DFT results

Crystal  Case  Theory  Remark  Result
wz-GaN  (0001) epitaxial film, biaxial strain of 0%, spatially uniform P reversal passing through hexagonal BN-like layers  HSE06 on r2SCAN+rVV10 geometries  not checked against measurements  switching barrier 584.1 meV per formula unit
polar orthorhombic (Pca21) HfO2 with Al on 6.25% of the cation sites and compensating vacancies on 1.56% of the O sites  (111) film, -2% biaxial strain, Hf30Al2O63 SQS cell, homogeneous polarization switching via Pbcm with O crossing the cation planes  LDA  not checked against measurements; the polar phase is strongly distorted  switching barrier 132.3 meV per formula unit; energy of the reversed state relative to the start, with the dopants left in place 9.8 meV per formula unit; spontaneous polarization (half the charge switched along c) 77.6 μC/cm²